First-principles data

compound, space group, theory, magnetic moment per atom [Bohr magnetons per atom]
LaNi6Ge4, P-6m2, r2SCAN, 0.00